Simulation summary

DFT-HSE06 predicts that In₄Bi₃P (space group P-43m) has a calculated band gap of 0.00 eV.